GFN1-xTB (tight binding) run on SiC2 [P-3m1] finished: average volume per atom = 9.4 Å³ per atom
GGA-PBE run on trigonal AuCuSnBi [P3m1, no. 156] finished: average volume per atom = 23.0 Å³ per atom